Calculations on substitutional In on the Cd site (In_Cd) in Ag2CdSiSe2S2 in No. 5 (growth conditions most conducive to defect formation) with r2SCAN with HSE06 band edges yield a formation energy with Fermi level at valence band top (charge +1) of -0.37 eV and a formation energy with Fermi level at valence band top (charge -1) of 2.61 eV. With DD-RSH-CAM, we obtain for a Ba-on-La antisite defect (Ba_La) in Ba4La3F17 in No. 1 (1a position with (x, y, z) = (0.34, 0.21, 0.91)) (remark: further charges may be stable) a transition level above valence band (+1/0) of 0.81 eV, a transition level below conduction band (+1/0) of 10.72 eV, a transition level above valence band (0/-1) of 3.45 eV and a transition level below conduction band (0/-1) of 8.08 eV. With r2SCAN with HSE06 band edges, we obtain for substitutional Pr on the Y site (Pr_Y) in γ-Y2Si2O7 in No. 14 (growth conditions most conducive to defect formation) a formation energy with Fermi level in mid gap of 0.29 eV. Calculations on substitutional vanadium on the Sc site in CuScS2 in No. 156 with HSE06 yield a transition level above valence band (0/-1) of 0.70 eV and a transition level below conduction band (0/-1) of 1.19 eV.